- LaCu5Si (C2/m), no spin: DFT (r2SCAN) formation energy per atom -0.2 eV/atom
- WBi3O7 (C2, monoclinic): r2SCAN linear response magnon bandwidth from linear-response theory 230 meV, paramagnetic Curie temperature θ_p from linear-response theory 160 K, magnon velocity from linear response 20.7 km s⁻¹, mean-field T_N from linear-response exchange constants 227 K
- ZnNi3As2 (P6/mmm, hexagonal): DFT (r2SCAN) magnetic moment per atom 0.0 Bohr magnetons per atom
- OsCr3O6F2 (P21212, orthorhombic): r2SCAN+rVV10 rigidity modulus 97 GPa, Young's modulus E 251 GPa